Calculated properties

When C₁₄H₁₀BrNO₂ [Cc] is calculated with r²SCAN+rVV10 shifted to the HSE06 gap, the long-wavelength index of refraction is 1.79, the electronic contribution to the dielectric constant is 3.20, the 589 nm refractive index is 1.84, the Δn(λ → ∞) is 0.258, the birefringence at 589 nm is 0.291 and the Vd is 22. We ran r²SCAN+rVV10 shifted to the HSE06 gap on C₁₀H₆F₃LiN₆ [P1̄] and found that its long-wavelength index of refraction is 1.64, its electronic contribution to the dielectric constant is 2.68, its 589 nm refractive index is 1.67, its Δn(λ → ∞) is 0.233, its birefringence at 589 nm is 0.259 and its Vd is 26.